Calculations on CaCo3P2 (C2/m) with r2SCAN+SOC yield a magnetocrystalline anisotropy (MCA) of 0.037 meV per magnetic atom and a μ₀H_a of 1.6 T.

Calculations on mobile holes (h⁺) in Sb2O5 (antimony pentoxide) (C2/c) with HSE06+SOC yield an absolute Seebeck coefficient S(T = 600 K) at doping level N = 1e+18 cm⁻³ of 824 μV/K, an absolute Seebeck coefficient S(T = 600 K) at doping level N = 1e+19 cm⁻³ of 626 μV/K, an absolute Seebeck coefficient S(T = 600 K) at doping level N = 1e+20 cm⁻³ of 429 μV/K and an absolute Seebeck coefficient S(T = 600 K) at doping level N = 1e+21 cm⁻³ of 240 μV/K.

Calculations on PdAuTe4 (C2/m) with r2SCAN+rVV10 yield an Au quadrupolar coupling magnitude of 178 MHz and a highest zero-field quadrupole resonance frequency of the Au nuclei of 89.3 MHz.

Calculations on Mg on Ga's site in GaAl3N4 (Pm) (in the growth that favours it most) with r2SCAN with HSE06 band edges (remark: further charges may be stable) yield a defect formation energy E^f for a mid-gap Fermi level of 0.66 eV.

With r2SCAN+SOC, we obtain for FeRuIr2 (Pmmm) a magnetic anisotropy energy density of 3.19 MJ/m³ and a magnetocrystalline anisotropy (MCA) of 1.1 meV per magnetic atom.

With r²SCAN, we obtain for La5PdCu2 (I4/mcm) a net spin moment of 0.00 μ_B/atom.

Calculations on Ni2Rh5Ir2 (P-1) with r2SCAN+SOC yield a magnetic anisotropy energy density of 2.28 MJ/m³, a magnetocrystalline anisotropy (MCA) of 0.85 meV per magnetic atom, a μ₀H_a of 22 T, a magnetic hardness parameter κ of 6.48 and a theoretical maximum energy product of 14 kJ/m³.

Calculations on Ba2BiInSe5 (Cmc21) with r2SCAN+SOC yield a Seebeck coefficient at zero doping and 600 K with 1/τ(E) ∝ DOS(E) of -845 μV/K.

Calculations on C18H10F6 (P-1) with r2SCAN+rVV10 shifted to the HSE06 gap yield a RI at 589 nm of 2.77.

Calculations on La2Co2Ge (C2/c) with r²SCAN (remark: With all its spins parallel, the crystal lies 4.2 meV per spin above this order in r2SCAN, which is far less than in the model. So its spins don't follow the model, and none of these values can be relied on) yield a maximum spin wave speed c_max of 29 km s⁻¹.

Calculations on CrNi14Sb (P4/mmm) with r2SCAN+SOC yield an orbital moment of Cr for c-axis magnetisation of 0.004 μB and a local orbital moment on Cr for spin quantisation along the a axis of 0.009 μB.

Calculations on La2Ni3PtSn4 (P-4m2) with r²SCAN yield an electric field gradient V_zz at Pt of -2.06 ×10²¹ V/m² and a platinum electric field gradient (EFG) asymmetry parameter of 0.00.

Calculations on interstitial copper (Cu_i) in CuNbO3 (P21/c) with r2SCAN with HSE06 band edges yield a trap level E_t − E_v (+1/0) of 1.81 eV.

With r²SCAN, we obtain for NaZnPO4 (P21/c) (at 300 K) a phonon frequency below which 90% of the heat is carried for a grain size of 100 nm of 138 cm^-1.

With r2SCAN with HSE06 band edges, we obtain for niobium on the tin site (Nb_Sn) in spinel tin nitride (Fd-3m) (Wyckoff site 8a, x = 0.12, y = 0.12, z = 0.12) (remark: further charges may be stable) a trap level E_t − E_v (+1/0) of 1.63 eV and a donor ionization energy (+1/0) of 0.01 eV.

Calculations on YZr4O9 (P1) with GW (G0W0@r2SCAN) yield a theoretical smallest direct gap of 1.09 eV, a theoretical SOC-corrected band gap of 0.98 eV and a magnitude of the valence-band-edge exchange splitting of 4.56 eV.